First-principles data

Experimentally, NaSbSe2 (β, NaCl type, high-temperature modification, Fm-3m) has a density of 4.73 g/cm³ (X-ray density). Calculations on NaSbSe$_2$ in No. 227 with r²SCAN yield a crystallographic density D$_x$ of 4.89 g/cc, an E$_{compound}$ − E$_{competing}$ phases of 37 meV/atom and a cohesive energy of 2.89 eV per atom.